Relaxed structures from a DFT study of the reaction O-Sn(iPr)(NMe2)2* + H2O → O-Sn(iPr)(NMe2)(OH)* + HNMe2 (co-reactant's ligand exchange; following O-H* + Sn(iPr)(NMe2)3 → O-Sn(iPr)(NMe2)2* + HNMe2; the grafted Sn is bonded to one O of the surface) on hydroxylated rutile SnO2(110), with 4.7 terminal OH and 4.7 bridging OH per nm²

They can include metastable forms and reference structures, such as a clean host or a free molecule. Learned potentials proposed many of the starting structures, and made any amorphous part.

A slab (C7H42N2O108Sn49), relaxed in r2SCAN+rVV10 with the first 90 atoms held:
208
Lattice="11.7086 0 0 4.0184 10.9974 0 0 0 32.5" pbc="T T F"
H 0.828 0.143 6.003
H 3.453 1.976 6.006
H 6.062 3.806 6
H 8.692 5.643 6.003
H 11.317 7.475 6.007
H 13.927 9.304 6.001
O 2.922 1.295 6.444
O 5.537 3.125 6.444
O 8.164 4.962 6.444
O 10.786 6.794 6.445
O 13.402 8.622 6.445
O 4.319 10.459 6.444
H 6.565 1.755 6.693
H 9.187 3.588 6.692
H 11.807 5.422 6.694
H 2.718 7.256 6.695
H 5.341 9.089 6.694
H 7.963 10.921 6.693
O 7.095 1.01 7.107
O 9.716 2.843 7.107
O 12.337 4.676 7.109
O 3.249 6.51 7.108
O 5.871 8.343 7.108
O 8.492 10.176 7.108
O 9.669 0.12 8.24
O 12.29 1.953 8.241
O 3.202 3.786 8.242
O 5.824 5.618 8.24
O 8.445 7.452 8.241
O 11.066 9.284 8.242
Sn 2.659 1.777 8.392
Sn 5.279 3.61 8.392
Sn 7.901 5.443 8.391
Sn 10.522 7.275 8.392
Sn 13.143 9.109 8.392
Sn 4.056 10.942 8.392
Sn 8.5 1.793 8.464
Sn 11.122 3.626 8.466
Sn 2.034 5.459 8.466
Sn 4.655 7.292 8.465
Sn 7.277 9.125 8.466
Sn 9.898 10.958 8.466
O 4.719 1.633 8.638
O 7.339 3.466 8.635
O 9.961 5.299 8.638
O 12.582 7.132 8.638
O 3.494 8.965 8.635
O 6.116 10.798 8.637
O 7.262 0.776 9.745
O 9.883 2.609 9.745
O 12.504 4.442 9.746
O 3.417 6.274 9.746
O 6.038 8.107 9.745
O 8.659 9.94 9.746
O 11.658 0.071 10.449
O 5.192 3.738 10.449
O 7.813 5.57 10.449
O 2.571 1.904 10.45
O 10.434 7.403 10.45
O 13.056 9.236 10.45
Sn 1.314 0.911 11.747
O 5.114 1.058 11.712
Sn 3.936 2.744 11.747
O 7.735 2.891 11.712
Sn 6.556 4.577 11.747
O 10.356 4.724 11.713
Sn 9.178 6.41 11.747
O 12.977 6.557 11.713
Sn 11.799 8.243 11.747
O 3.89 8.39 11.713
Sn 14.42 10.076 11.748
O 6.511 10.223 11.714
Sn 7.173 0.904 11.802
Sn 9.794 2.737 11.802
Sn 12.415 4.57 11.802
Sn 3.328 6.403 11.802
Sn 5.949 8.236 11.802
Sn 8.57 10.069 11.802
O 9.226 0.759 11.857
O 11.847 2.592 11.857
O 2.76 4.425 11.858
O 5.381 6.258 11.858
O 8.002 8.091 11.858
O 10.623 9.924 11.857
O 2.657 1.782 13.054
O 5.278 3.615 13.054
O 7.899 5.448 13.054
O 10.52 7.28 13.054
O 13.141 9.114 13.054
O 4.054 10.947 13.054
O 7.118 0.976 13.849
O 9.741 2.812 13.846
O 12.364 4.646 13.847
O 3.279 6.478 13.85
O 5.9 8.309 13.853
O 8.519 10.14 13.852
O 9.641 0.166 15.039
O 12.261 1.999 15.036
O 3.175 3.833 15.041
O 5.797 5.665 15.043
O 8.417 7.496 15.044
O 11.039 9.33 15.044
Sn 11.695 0.021 15.098
Sn 2.605 1.854 15.098
Sn 5.227 3.687 15.097
Sn 11.086 3.679 15.149
Sn 7.848 5.52 15.098
Sn 10.469 7.353 15.097
Sn 13.092 9.186 15.097
Sn 5.84 0.012 15.162
O 4.664 1.7 15.191
Sn 8.464 1.846 15.15
O 7.287 3.533 15.194
O 9.907 5.365 15.195
Sn 13.71 5.515 15.153
O 12.529 7.199 15.192
Sn 4.623 7.347 15.161
O 3.442 9.031 15.191
Sn 7.242 9.179 15.166
O 6.063 10.865 15.191
O 12.451 4.515 16.446
O 7.216 0.85 16.45
O 9.831 2.685 16.451
O 3.367 6.348 16.457
O 5.989 8.177 16.466
O 8.613 10.003 16.464
O 11.602 0.153 17.15
O 2.505 1.992 17.151
O 5.137 3.824 17.152
O 7.756 5.653 17.159
O 10.376 7.483 17.154
O 13.002 9.318 17.154
O 5.061 1.128 18.22
O 12.918 6.62 18.248
O 6.471 10.295 18.24
O 7.685 2.961 18.269
O 10.304 4.788 18.273
O 3.832 8.451 18.257
Sn 1.281 0.96 18.434
Sn 3.899 2.794 18.424
Sn 6.518 4.63 18.432
Sn 9.144 6.464 18.427
Sn 11.765 8.297 18.427
Sn 14.385 10.13 18.433
Sn 7.115 0.981 18.504
Sn 9.744 2.809 18.506
Sn 12.367 4.642 18.496
Sn 3.273 6.483 18.517
Sn 5.891 8.318 18.531
Sn 8.515 10.152 18.536
O 9.191 0.806 18.672
O 11.819 2.638 18.669
O 2.732 4.47 18.657
O 5.351 6.303 18.69
O 7.974 8.135 18.709
O 10.596 9.965 18.661
O 2.694 1.743 19.787
O 5.31 3.566 19.784
O 7.933 5.41 19.799
O 10.56 7.234 19.788
O 13.171 9.071 19.794
O 4.078 10.906 19.778
H 3.248 0.999 20.192
H 5.847 2.809 20.183
H 8.464 4.656 20.198
H 11.094 6.483 20.187
H 13.696 8.312 20.196
H 4.629 10.123 20.15
O 5.534 8.862 20.411
O 6.81 1.443 20.453
O 9.481 3.288 20.463
O 12.116 5.127 20.454
O 2.915 6.901 20.47
O 8.342 10.752 20.457
H 6.166 0.801 20.798
H 2.283 6.24 20.795
H 8.949 2.605 20.895
H 11.589 4.443 20.892
H 8.035 10.102 21.152
H 5.206 5.659 21.344
H 8.215 7.435 21.377
H 0.584 1.058 21.972
H 9.577 8.334 22.039
C 8.57 7.963 22.264
H 6.586 5.519 22.44
C 5.497 5.592 22.391
Sn 5.673 8.638 22.367
H 2.219 0.602 22.463
H 14.422 10.56 22.527
N 7.681 9.079 22.582
C 1.175 0.607 22.782
H 5.087 4.655 22.785
H 3.882 6.824 23.082
H 8.657 7.239 23.089
N 4.742 10.265 23.116
C 4.968 6.77 23.195
C 15.026 10.215 23.381
H 14.711 9.196 23.623
H 9.088 10.218 23.644
H 1.096 1.266 23.659
C 8.109 9.749 23.804
H 7.4 10.527 24.089
H 14.774 10.851 24.24
C 5.348 6.706 24.671
H 8.212 9.055 24.652
H 6.434 6.696 24.803
H 4.962 5.783 25.116
H 4.949 7.545 25.244

A slab (C7H42N2O108Sn49), relaxed in r2SCAN+rVV10 with the first 90 atoms held:
208
Lattice="11.7086 0 0 4.0184 10.9974 0 0 0 32.5" pbc="T T F"
H 0.828 0.143 6.003
H 3.453 1.976 6.006
H 6.062 3.806 6
H 8.692 5.643 6.003
H 11.317 7.475 6.007
H 13.927 9.304 6.001
O 2.922 1.295 6.444
O 5.537 3.125 6.444
O 8.164 4.962 6.444
O 10.786 6.794 6.445
O 13.402 8.622 6.445
O 4.319 10.459 6.444
H 6.565 1.755 6.693
H 9.187 3.588 6.692
H 11.807 5.422 6.694
H 2.718 7.256 6.695
H 5.341 9.089 6.694
H 7.963 10.921 6.693
O 7.095 1.01 7.107
O 9.716 2.843 7.107
O 12.337 4.676 7.109
O 3.249 6.51 7.108
O 5.871 8.343 7.108
O 8.492 10.176 7.108
O 9.669 0.12 8.24
O 12.29 1.953 8.241
O 3.202 3.786 8.242
O 5.824 5.618 8.24
O 8.445 7.452 8.241
O 11.066 9.284 8.242
Sn 2.659 1.777 8.392
Sn 5.279 3.61 8.392
Sn 7.901 5.443 8.391
Sn 10.522 7.275 8.392
Sn 13.143 9.109 8.392
Sn 4.056 10.942 8.392
Sn 8.5 1.793 8.464
Sn 11.122 3.626 8.466
Sn 2.034 5.459 8.466
Sn 4.655 7.292 8.465
Sn 7.277 9.125 8.466
Sn 9.898 10.958 8.466
O 4.719 1.633 8.638
O 7.339 3.466 8.635
O 9.961 5.299 8.638
O 12.582 7.132 8.638
O 3.494 8.965 8.635
O 6.116 10.798 8.637
O 7.262 0.776 9.745
O 9.883 2.609 9.745
O 12.504 4.442 9.746
O 3.417 6.274 9.746
O 6.038 8.107 9.745
O 8.659 9.94 9.746
O 11.658 0.071 10.449
O 5.192 3.738 10.449
O 7.813 5.57 10.449
O 2.571 1.904 10.45
O 10.434 7.403 10.45
O 13.056 9.236 10.45
Sn 1.314 0.911 11.747
O 5.114 1.058 11.712
Sn 3.936 2.744 11.747
O 7.735 2.891 11.712
Sn 6.556 4.577 11.747
O 10.356 4.724 11.713
Sn 9.178 6.41 11.747
O 12.977 6.557 11.713
Sn 11.799 8.243 11.747
O 3.89 8.39 11.713
Sn 14.42 10.076 11.748
O 6.511 10.223 11.714
Sn 7.173 0.904 11.802
Sn 9.794 2.737 11.802
Sn 12.415 4.57 11.802
Sn 3.328 6.403 11.802
Sn 5.949 8.236 11.802
Sn 8.57 10.069 11.802
O 9.226 0.759 11.857
O 11.847 2.592 11.857
O 2.76 4.425 11.858
O 5.381 6.258 11.858
O 8.002 8.091 11.858
O 10.623 9.924 11.857
O 2.657 1.782 13.054
O 5.278 3.615 13.054
O 7.899 5.448 13.054
O 10.52 7.28 13.054
O 13.141 9.114 13.054
O 4.054 10.947 13.054
O 7.119 0.976 13.85
O 9.74 2.811 13.847
O 12.363 4.645 13.847
O 3.278 6.477 13.848
O 5.901 8.309 13.851
O 8.52 10.14 13.851
O 9.641 0.167 15.04
O 12.261 1.999 15.038
O 3.174 3.832 15.04
O 5.796 5.663 15.043
O 8.417 7.496 15.045
O 11.04 9.33 15.043
Sn 11.694 0.021 15.1
Sn 2.605 1.854 15.1
Sn 5.227 3.686 15.098
Sn 11.085 3.679 15.15
Sn 7.848 5.52 15.096
Sn 10.47 7.354 15.096
Sn 13.092 9.186 15.099
Sn 5.841 0.012 15.162
O 4.664 1.7 15.192
Sn 8.464 1.846 15.153
O 7.286 3.533 15.194
O 9.907 5.366 15.194
Sn 13.709 5.514 15.152
O 12.53 7.199 15.191
Sn 4.622 7.346 15.156
O 3.442 9.032 15.19
Sn 7.244 9.18 15.165
O 6.063 10.865 15.19
O 12.451 4.515 16.446
O 7.214 0.85 16.454
O 9.83 2.685 16.453
O 3.369 6.345 16.452
O 5.99 8.174 16.459
O 8.615 10.007 16.464
O 11.601 0.156 17.153
O 2.507 1.993 17.154
O 5.136 3.817 17.155
O 7.757 5.65 17.155
O 10.381 7.484 17.151
O 13 9.323 17.155
O 5.06 1.127 18.24
O 12.92 6.62 18.248
O 3.829 8.45 18.245
O 6.47 10.297 18.225
O 7.683 2.959 18.271
O 10.305 4.788 18.273
Sn 1.282 0.96 18.438
Sn 3.897 2.795 18.434
Sn 6.518 4.63 18.428
Sn 9.146 6.464 18.42
Sn 11.766 8.299 18.428
Sn 14.387 10.129 18.437
Sn 7.116 0.979 18.509
Sn 9.743 2.809 18.509
Sn 12.368 4.642 18.497
Sn 3.274 6.484 18.511
Sn 5.891 8.319 18.516
Sn 8.51 10.151 18.537
O 9.193 0.806 18.676
O 11.818 2.638 18.672
O 2.733 4.471 18.658
O 5.351 6.301 18.686
O 7.978 8.134 18.692
O 10.592 9.966 18.673
O 2.688 1.744 19.793
O 5.309 3.578 19.796
O 7.931 5.414 19.793
O 10.563 7.23 19.782
O 13.171 9.074 19.794
O 4.091 10.893 19.78
H 3.238 0.995 20.201
H 5.845 2.821 20.192
H 8.464 4.658 20.191
H 11.097 6.482 20.186
H 13.698 8.318 20.199
H 4.641 10.118 20.164
O 5.57 8.847 20.399
O 6.819 1.453 20.458
O 9.471 3.3 20.462
O 12.126 5.135 20.455
O 2.927 6.909 20.466
O 8.297 10.734 20.466
H 6.199 0.803 20.829
H 2.285 6.256 20.788
H 8.936 2.62 20.896
H 11.613 4.45 20.906
H 7.916 10.092 21.114
H 8.493 7.59 21.264
H 5.282 5.687 21.387
H 9.6 8.732 22.016
Sn 5.707 8.134 22.248
C 8.722 8.1 22.2
H 11.702 0.239 22.316
H 7.591 5.525 22.334
C 5.454 5.979 22.426
N 7.59 8.915 22.624
H 1.711 0.047 22.682
H 14.172 9.38 22.762
H 3.315 6.014 22.857
H 9.01 7.343 22.946
H 6.577 4.229 22.968
C 6.72 5.316 22.953
C 4.723 10.835 23.052
H 4.135 4.506 23.26
C 4.237 5.597 23.259
N 4.533 9.412 23.289
C 14.855 9.104 23.582
H 3.016 8.042 23.788
H 8.687 10.228 23.841
C 7.855 9.516 23.924
H 0.567 0.399 23.987
H 6.947 5.626 23.977
H 4.338 5.915 24.3
H 6.981 10.052 24.293
H 14.53 9.657 24.474
H 8.14 8.77 24.682

A slab (C7H42N2O108Sn49), relaxed in r2SCAN+rVV10 with the first 90 atoms held:
208
Lattice="11.7086 0 0 4.0184 10.9974 0 0 0 32.5" pbc="T T F"
H 0.828 0.143 6.003
H 3.453 1.976 6.006
H 6.062 3.806 6
H 8.692 5.643 6.003
H 11.317 7.475 6.007
H 13.927 9.304 6.001
O 2.922 1.295 6.444
O 5.537 3.125 6.444
O 8.164 4.962 6.444
O 10.786 6.794 6.445
O 13.402 8.622 6.445
O 4.319 10.459 6.444
H 6.565 1.755 6.693
H 9.187 3.588 6.692
H 11.807 5.422 6.694
H 2.718 7.256 6.695
H 5.341 9.089 6.694
H 7.963 10.921 6.693
O 7.095 1.01 7.107
O 9.716 2.843 7.107
O 12.337 4.676 7.109
O 3.249 6.51 7.108
O 5.871 8.343 7.108
O 8.492 10.176 7.108
O 9.669 0.12 8.24
O 12.29 1.953 8.241
O 3.202 3.786 8.242
O 5.824 5.618 8.24
O 8.445 7.452 8.241
O 11.066 9.284 8.242
Sn 2.659 1.777 8.392
Sn 5.279 3.61 8.392
Sn 7.901 5.443 8.391
Sn 10.522 7.275 8.392
Sn 13.143 9.109 8.392
Sn 4.056 10.942 8.392
Sn 8.5 1.793 8.464
Sn 11.122 3.626 8.466
Sn 2.034 5.459 8.466
Sn 4.655 7.292 8.465
Sn 7.277 9.125 8.466
Sn 9.898 10.958 8.466
O 4.719 1.633 8.638
O 7.339 3.466 8.635
O 9.961 5.299 8.638
O 12.582 7.132 8.638
O 3.494 8.965 8.635
O 6.116 10.798 8.637
O 7.262 0.776 9.745
O 9.883 2.609 9.745
O 12.504 4.442 9.746
O 3.417 6.274 9.746
O 6.038 8.107 9.745
O 8.659 9.94 9.746
O 11.658 0.071 10.449
O 5.192 3.738 10.449
O 7.813 5.57 10.449
O 2.571 1.904 10.45
O 10.434 7.403 10.45
O 13.056 9.236 10.45
Sn 1.314 0.911 11.747
O 5.114 1.058 11.712
Sn 3.936 2.744 11.747
O 7.735 2.891 11.712
Sn 6.556 4.577 11.747
O 10.356 4.724 11.713
Sn 9.178 6.41 11.747
O 12.977 6.557 11.713
Sn 11.799 8.243 11.747
O 3.89 8.39 11.713
Sn 14.42 10.076 11.748
O 6.511 10.223 11.714
Sn 7.173 0.904 11.802
Sn 9.794 2.737 11.802
Sn 12.415 4.57 11.802
Sn 3.328 6.403 11.802
Sn 5.949 8.236 11.802
Sn 8.57 10.069 11.802
O 9.226 0.759 11.857
O 11.847 2.592 11.857
O 2.76 4.425 11.858
O 5.381 6.258 11.858
O 8.002 8.091 11.858
O 10.623 9.924 11.857
O 2.657 1.782 13.054
O 5.278 3.615 13.054
O 7.899 5.448 13.054
O 10.52 7.28 13.054
O 13.141 9.114 13.054
O 4.054 10.947 13.054
O 7.118 0.976 13.848
O 9.741 2.811 13.846
O 12.364 4.646 13.847
O 3.28 6.478 13.849
O 5.9 8.309 13.853
O 8.519 10.139 13.851
O 9.642 0.166 15.038
O 12.261 1.999 15.035
O 3.175 3.832 15.04
O 5.797 5.664 15.042
O 8.417 7.495 15.044
O 11.039 9.33 15.043
Sn 11.695 0.02 15.099
Sn 2.605 1.854 15.098
Sn 5.227 3.687 15.098
Sn 11.086 3.679 15.149
Sn 7.848 5.519 15.098
Sn 10.469 7.353 15.097
Sn 13.092 9.186 15.098
Sn 5.841 0.011 15.162
O 4.665 1.7 15.19
Sn 8.465 1.845 15.151
O 7.287 3.533 15.193
O 9.907 5.365 15.194
Sn 13.71 5.515 15.154
O 12.529 7.199 15.191
Sn 4.623 7.347 15.162
O 3.442 9.031 15.19
Sn 7.242 9.178 15.166
O 6.063 10.865 15.19
O 7.217 0.849 16.45
O 12.451 4.514 16.446
O 9.831 2.684 16.451
O 3.367 6.347 16.457
O 5.99 8.177 16.466
O 8.614 10.003 16.463
O 11.602 0.153 17.15
O 2.505 1.992 17.15
O 5.137 3.824 17.151
O 7.756 5.653 17.159
O 10.377 7.481 17.154
O 13.003 9.318 17.153
O 5.062 1.128 18.216
O 12.918 6.619 18.249
O 6.471 10.294 18.239
O 7.686 2.96 18.27
O 10.304 4.787 18.275
O 3.833 8.45 18.256
Sn 1.282 0.959 18.434
Sn 3.899 2.793 18.424
Sn 6.518 4.629 18.433
Sn 9.144 6.463 18.428
Sn 11.765 8.297 18.427
Sn 14.385 10.129 18.434
Sn 7.115 0.98 18.504
Sn 9.744 2.808 18.507
Sn 12.368 4.641 18.497
Sn 3.273 6.483 18.518
Sn 5.892 8.317 18.532
Sn 8.515 10.152 18.534
O 9.191 0.805 18.671
O 11.82 2.637 18.669
O 2.733 4.469 18.657
O 5.352 6.303 18.69
O 7.975 8.135 18.709
O 10.597 9.964 18.66
O 2.694 1.742 19.786
O 5.31 3.565 19.784
O 7.932 5.409 19.799
O 10.56 7.233 19.788
O 13.17 9.071 19.793
O 4.079 10.905 19.777
H 3.251 0.997 20.191
H 5.846 2.809 20.184
H 8.463 4.656 20.2
H 11.094 6.483 20.189
H 13.695 8.312 20.197
H 4.629 10.123 20.152
O 5.535 8.862 20.412
O 6.807 1.44 20.452
O 9.485 3.284 20.465
O 12.118 5.125 20.456
O 2.916 6.904 20.471
O 8.342 10.755 20.454
H 6.158 0.799 20.793
H 2.285 6.242 20.798
H 8.956 2.599 20.898
H 11.592 4.44 20.893
H 8.033 10.103 21.149
H 5.188 5.663 21.339
H 8.227 7.436 21.376
H 0.548 1.058 21.996
H 9.582 8.338 22.051
C 8.573 7.967 22.265
H 2.199 0.596 22.423
H 6.585 5.512 22.413
C 5.495 5.588 22.381
Sn 5.674 8.635 22.369
N 7.682 9.085 22.57
H 14.41 10.527 22.572
C 1.167 0.602 22.781
H 5.087 4.651 22.776
H 3.896 6.82 23.109
H 8.651 7.245 23.093
N 4.744 10.259 23.123
C 4.984 6.764 23.201
C 15.035 10.203 23.42
H 9.097 10.229 23.615
H 1.123 1.257 23.663
H 14.734 9.187 23.688
C 8.114 9.77 23.782
H 7.412 10.558 24.054
H 14.796 10.856 24.27
H 8.213 9.09 24.642
C 5.392 6.692 24.668
H 6.48 6.683 24.78
H 5.016 5.766 25.115
H 5.002 7.528 25.254

A slab (C5H37NO109Sn49), relaxed in r2SCAN+rVV10 with the first 90 atoms held:
201
Lattice="11.7086 0 0 4.0184 10.9974 0 0 0 32.5" pbc="T T F"
H 0.828 0.143 6.003
H 3.453 1.976 6.006
H 6.062 3.806 6
H 8.692 5.643 6.003
H 11.317 7.475 6.007
H 13.927 9.304 6.001
O 2.922 1.295 6.444
O 5.537 3.125 6.444
O 8.164 4.962 6.444
O 10.786 6.794 6.445
O 13.402 8.622 6.445
O 4.319 10.459 6.444
H 6.565 1.755 6.693
H 9.187 3.588 6.692
H 11.807 5.422 6.694
H 2.718 7.256 6.695
H 5.341 9.089 6.694
H 7.963 10.921 6.693
O 7.095 1.01 7.107
O 9.716 2.843 7.107
O 12.337 4.676 7.109
O 3.249 6.51 7.108
O 5.871 8.343 7.108
O 8.492 10.176 7.108
O 9.669 0.12 8.24
O 12.29 1.953 8.241
O 3.202 3.786 8.242
O 5.824 5.618 8.24
O 8.445 7.452 8.241
O 11.066 9.284 8.242
Sn 2.659 1.777 8.392
Sn 5.279 3.61 8.392
Sn 7.901 5.443 8.391
Sn 10.522 7.275 8.392
Sn 13.143 9.109 8.392
Sn 4.056 10.942 8.392
Sn 8.5 1.793 8.464
Sn 11.122 3.626 8.466
Sn 2.034 5.459 8.466
Sn 4.655 7.292 8.465
Sn 7.277 9.125 8.466
Sn 9.898 10.958 8.466
O 4.719 1.633 8.638
O 7.339 3.466 8.635
O 9.961 5.299 8.638
O 12.582 7.132 8.638
O 3.494 8.965 8.635
O 6.116 10.798 8.637
O 7.262 0.776 9.745
O 9.883 2.609 9.745
O 12.504 4.442 9.746
O 3.417 6.274 9.746
O 6.038 8.107 9.745
O 8.659 9.94 9.746
O 11.658 0.071 10.449
O 5.192 3.738 10.449
O 7.813 5.57 10.449
O 2.571 1.904 10.45
O 10.434 7.403 10.45
O 13.056 9.236 10.45
Sn 1.314 0.911 11.747
O 5.114 1.058 11.712
Sn 3.936 2.744 11.747
O 7.735 2.891 11.712
Sn 6.556 4.577 11.747
O 10.356 4.724 11.713
Sn 9.178 6.41 11.747
O 12.977 6.557 11.713
Sn 11.799 8.243 11.747
O 3.89 8.39 11.713
Sn 14.42 10.076 11.748
O 6.511 10.223 11.714
Sn 7.173 0.904 11.802
Sn 9.794 2.737 11.802
Sn 12.415 4.57 11.802
Sn 3.328 6.403 11.802
Sn 5.949 8.236 11.802
Sn 8.57 10.069 11.802
O 9.226 0.759 11.857
O 11.847 2.592 11.857
O 2.76 4.425 11.858
O 5.381 6.258 11.858
O 8.002 8.091 11.858
O 10.623 9.924 11.857
O 2.657 1.782 13.054
O 5.278 3.615 13.054
O 7.899 5.448 13.054
O 10.52 7.28 13.054
O 13.141 9.114 13.054
O 4.054 10.947 13.054
O 7.123 0.974 13.848
O 9.746 2.807 13.849
O 12.365 4.637 13.846
O 3.283 6.475 13.846
O 5.904 8.305 13.851
O 8.517 10.137 13.851
O 3.174 3.827 15.046
O 11.038 9.328 15.047
Sn 11.694 0.019 15.098
O 9.64 0.164 15.052
Sn 2.608 1.848 15.097
O 12.263 2 15.051
Sn 5.229 3.684 15.096
Sn 7.853 5.518 15.097
Sn 13.709 5.509 15.141
O 5.799 5.663 15.052
Sn 10.474 7.351 15.106
O 8.421 7.497 15.057
Sn 13.091 9.181 15.102
Sn 5.843 0.01 15.154
O 4.667 1.697 15.188
Sn 8.466 1.846 15.156
O 7.289 3.531 15.189
Sn 11.088 3.681 15.155
O 9.912 5.366 15.187
O 12.532 7.195 15.189
Sn 4.627 7.348 15.157
O 3.442 9.03 15.189
Sn 7.239 9.175 15.166
O 6.062 10.862 15.188
O 3.361 6.347 16.437
O 7.207 0.85 16.451
O 9.83 2.697 16.452
O 12.446 4.538 16.456
O 5.979 8.19 16.47
O 8.602 10.018 16.458
O 5.145 3.8 17.149
O 11.611 0.138 17.153
O 2.525 1.962 17.153
O 7.785 5.635 17.153
O 10.406 7.468 17.173
O 13.001 9.294 17.159
O 5.066 1.116 18.28
O 7.684 2.947 18.265
O 10.318 4.792 18.292
O 3.818 8.435 18.277
O 6.453 10.278 18.287
Sn 1.28 0.96 18.432
Sn 3.907 2.784 18.428
Sn 6.534 4.617 18.416
Sn 9.149 6.465 18.441
O 12.958 6.629 18.352
Sn 14.381 10.124 18.428
Sn 7.132 0.964 18.507
Sn 9.746 2.816 18.508
Sn 12.375 4.641 18.516
Sn 3.301 6.454 18.477
Sn 5.884 8.3 18.549
Sn 11.775 8.298 18.47
Sn 8.512 10.138 18.516
O 9.209 0.819 18.63
O 2.736 4.45 18.616
O 5.373 6.284 18.615
O 11.824 2.635 18.665
O 7.97 8.129 18.687
O 10.579 9.961 18.656
O 2.685 1.749 19.796
O 5.312 3.575 19.789
O 7.934 5.402 19.789
O 10.552 7.241 19.818
O 13.108 9.204 19.766
O 4.086 10.903 19.785
H 3.213 1.002 20.209
H 5.842 2.829 20.198
H 8.465 4.654 20.2
H 11.083 6.499 20.227
H 4.625 10.147 20.174
O 6.88 1.445 20.461
O 9.466 3.275 20.464
O 12.156 5.117 20.476
O 3.293 6.625 20.496
O 5.526 8.705 20.484
O 8.248 10.616 20.471
H 13.511 8.925 20.679
H 6.341 0.768 20.894
H 8.9 2.601 20.869
H 11.656 4.427 20.934
H 2.479 6.248 20.864
H 7.692 9.943 20.891
H 6.186 5.165 21.694
O 14.261 8.687 21.94
H 3.716 4.627 22.048
Sn 4.448 7.922 21.991
H 1.713 0.164 22.343
H 15.683 10.989 22.417
H 14.156 9.374 22.606
C 6.217 5.528 22.722
H 7.037 6.246 22.795
C 3.757 5.079 23.04
C 4.897 10.801 22.97
C 4.87 6.116 23.124
H 2.773 5.492 23.272
N 5.025 9.406 23.339
H 6.46 4.674 23.365
H 7.161 9.49 23.442
H 3.954 4.276 23.759
H 0.867 0.435 23.87
C 6.278 9.19 24.034
H 4.921 6.51 24.144
H 6.402 8.141 24.31
H 6.307 9.778 24.961
